Within r2SCAN+rVV10//rev-vdW-DF2, the reaction ZrCpCl3* + Al(CH3)3* → Al(CH3)3Cl* + ZrCpCl2* on Al-terminated D023-ZrAl3(110) (remark: the same calculation in rev-vdW-DF2 missed its lab check; only an estimate, as no saddle converged) is found to have an E<sub>a</sub> relative to separately adsorbed reactants of 0.75 eV.
An O vacancy holding one H (charge +1) in amorphous In-Ga-Zn oxide (In:Ga:Zn = 4:1:1) was studied in r²SCAN (remark: not checked against measurements; a learned potential made the glass; without the cell's charged background, about 0.2 eV higher per unit of positive charge; with the core hole its sign may differ; some sites include a lasting rearrangement of the glass), where its initial-state O 1s core-level shift (CLS) in binding energy versus the same atoms in the pristine host, averaged first over O within a 4 Å radius of the defect and then over 21 defect sites equals 0.15 eV, its lowest of 21 per-site averages of the initial-state O 1s XPS binding energy shift for oxygen within 4 Å of the defect, with respect to the same atoms in its absence equals 0.00 eV and its initial-state O 1s core-electron binding energy shift (ΔCEBE) from the same atoms in the defect-free host, averaged over O within 4 Å of the defect, maximum of 21 sites sampled equals 0.27 eV.